Computed values

With r2SCAN+rVV10, we obtain for a free-standing (101) slab of polar orthorhombic (Pca21) Hf<sub>0.5</sub>Zr<sub>0.5</sub>O<sub>2</sub> with 8 cation layers (polar axis: c, cation order: alternating Hf/Zr planes, cell: 1×2 (74 Å²), adsorbates per cell: 1 OH⁻ (positive face) and 1 H⁺ (negative face)) (remark: not checked against measurements) a bulk energy of the parent phase with respect to monoclinic P21/c bulk of 38.7 meV per cation.

With one-shot HSE06 on r2SCAN+rVV10 orbitals and geometries, we obtain for a free-standing (111) slab of polar orthorhombic (Pca21) ZrO<sub>2</sub> with 5 cation layers (P ∥ c, 4 × (O → 2 F) per face, 46 Å² cell) (remark: not checked against measurements) a bulk energy of the parent phase with respect to monoclinic P21/c bulk of 62.4 meV per cation and a change in ionization potential relative to the bare film (from the bulk VBM, averaged over both surfaces) of 1.43 eV.